According to rev-vdW-DF2, the reaction cyclo[C(CHCH)CHCHCHCH]* + O* → cyclo[C(CHC)CHCHCHCH]* + OH* on Ru(0001) (remark: not checked against measurements) has a ΔE_rxn (species adsorbed separately) of 0.49 eV.
According to r2SCAN+rVV10//rev-vdW-DF2, BHF* → BH* + F* on W(110) (remark: not checked against measurements) has a ΔE_rxn (species adsorbed separately) of 0.08 eV.
According to rev-vdW-DF2, CH3C(O)2CHC(CH2)O* + O* -> CH3C(O)2CHC(CH)O* + OH* on Mo (110) (remark: not checked against measurements) has a ΔE_rxn (species adsorbed separately) of 0.87 eV.
At the r2SCAN+rVV10//rev-vdW-DF2 level, CH3CHCHC* → CH2CHCHC* + H* on Rh(211) (remark: not checked against measurements; the slab's lower magnetic state isn't used) shows a ΔE_rxn (species adsorbed separately) of -0.45 eV.
According to RPBE//rev-vdW-DF2, CH2NH(ads) → CH2N(ads) + H(ads) on Si-terminated Mo5Si3(110) (remark: not checked against measurements) has a ΔE_rxn (species adsorbed separately) of -0.03 eV.
At the HSE06-D3(BJ)//r2SCAN+rVV10 level, the reaction O-H* + Ru(tmm)(CO)3 → O-Ru(CO)3(tmm·H)* (Ru(tmm)(CO)3 = tricarbonyl(trimethylenemethane)ruthenium) at a full inhibitor layer of (tert-butyl)(dimethylamino)dimethylsilane (bound by SiMe2(tBu)(NMe2) + H* → SiC6H15* + C2H7N; 2.1 per nm²) on a-SiO2 (4.1 OH/nm²) (1.45 nm² cell) (remark: not checked against measurements; one patch of a glass that a learned potential made; the slab has a lower form) shows a ΔE, separated reactants → adsorbed products of 0.42 eV.
At the optB88-vdW//rev-vdW-DF2 level, the reaction Al(hfac)* → Al* + hfac* on Ir(111) (hfac: hexafluoroacetylacetonate) (remark: this method puts whole depositions too far uphill) shows a ΔE_rxn (species adsorbed separately) of 1.40 eV.
According to optB88-vdW//rev-vdW-DF2, the surface reaction SiH3OC(CH3)(CHC(CH3)(O))_ads → acac_ads + SiH3_ads on Ni(111) (acac: acetylacetonate) (remark: not checked against measurements; a lower, chelated state may have been missed) has a ΔE_rxn (species adsorbed separately) of -1.44 eV.
At the rev-vdW-DF2//r2SCAN+rVV10 level, the etch step *Hf + *OH + HCl(g) → *Hf-Cl + H2O(g) (HCl turning OH into H2O) on hydroxylated m-HfO2(-111) with 2.3 terminal and 2.3 bridging OH/nm² (1.31 nm² cell) (remark: not checked against measurements; other bonds change too) shows a ΔE (separated reactants → separated products) of 1.58 eV and an energy of the adsorbed product state with respect to the separated reactants of -1.21 eV.
According to r2SCAN+rVV10//rev-vdW-DF2, surface decomposition of SiH2I* to SiH2* + I* on the Si termination of tetragonal-phase WSi2(112) (remark: not checked against measurements) has a ΔE_rxn (species adsorbed separately) of -0.67 eV.
At the ωB97M-V//r2SCAN+rVV10 level, the reaction O-H* + Si2H6 → O-SiH2(SiH3)* + H2 on a-Al2O3 (7.2 OH/nm²) (1.11 nm² cell) (remark: not checked against measurements; includes a surface proton's move; one patch of a glass that a learned potential made; the slab has a lower form) shows a ΔE, separated reactants → adsorbed products of -0.45 eV, a reaction energy between isolated reactants and isolated products of -0.35 eV, a net reaction energy with reactants and products at infinite separation and the surface annealed of -1.14 eV and a by-product desorption energy of 0.10 eV.